Simulation summary

## bare Cu(111), tetrakis(dimethylamido)hafnium adsorbed on a full inhibitor layer of hexafluoroacetylacetone (enol) (bound by Hhfac → C5HO2F6* + ½ H2; 2.7 per nm²), 1.48 nm² cell
rev-vdW-DF2//r2SCAN+rVV10 results
remark: not checked against measurements
molecular adsorption energy (negative if bound): -0.50 eV

## bare molybdenum(110), HfCl4 adsorbed on a full inhibitor layer of butanethiol (bound by BuSH → C4H9S* + ½ H2; 5.9 per nm²), 1.54 nm² supercell
rev-vdW-DF2//r2SCAN+rVV10 results
remark: not checked against measurements
molecular adsorption energy (negative if bound): -0.29 eV

## methylated amorphous SiO2 (a model of SiOCH), with 2.8 Si-CH3 and 1.4 OH per nm², carrying the product of O-H* + Ru(dmbd)(CO)3 → O-Ru(CO)3(dmbd·H)*, H2 adsorbed, 1.45 nm² supercell
optB88-vdW//r2SCAN+rVV10 results
remark: not checked against measurements; one patch of a glass that a learned potential made; the slab may have a lower form
molecular adsorption energy (negative if bound): -0.10 eV

## clean TiC(100) surface, MoF6 adsorbed, 1.21 nm² supercell
r2SCAN+rVV10 results
remark: not checked against measurements
molecular adsorption energy (negative if bound): -2.95 eV

## hydroxylated monoclinic ZrO₂(1̄11) with 4.5 bridging OH nm⁻², HfCl4 adsorbed on a full inhibitor layer of aniline (bound by aniline + OH* → C6H6N* + H2O; 2.3 per nm²), less one molecule per cell,, 1.33 nm² supercell
r2SCAN+rVV10 results
remark: not checked against measurements; includes a rearrangement of the surface
molecular adsorption energy (negative if bound): -2.91 eV

## bare ruthenium(0001), (cyclopentadienyl)tris(dimethylamido)hafnium adsorbed on a full inhibitor layer of isopropanol (bound by iPrOH → C3H7O* + ½ H2; 3.8 per nm²), less one molecule per cell,, 1.57 nm² supercell
r2SCAN+rVV10 results
remark: not checked against measurements
molecular adsorption energy (negative if bound): -1.46 eV

## amorphous Si3N4 with 4.3 NH2 and 4.3 NH per nm², (cyclopentadienyl)tris(dimethylamido)hafnium adsorbed, 1.16 nm² cell
rev-vdW-DF2//r2SCAN+rVV10 results
remark: not checked against measurements; a lower, reacted state exists; one patch of a glass that a learned potential made; the slab has a lower form
molecular adsorption energy (negative if bound): -0.96 eV

## amorphous Ta2O5 with 4.7 OH per nm², tricarbonyl(trimethylenemethane)ruthenium adsorbed on a full inhibitor layer of ethanol (bound by EtOH + OH* → C2H5O* + H2O; 4.7 per nm²), 1.27 nm² cell
rev-vdW-DF2//r2SCAN+rVV10 results
remark: not checked against measurements; one patch of a glass that a learned potential made; the slab has a lower form
molecular adsorption energy (negative if bound): -0.41 eV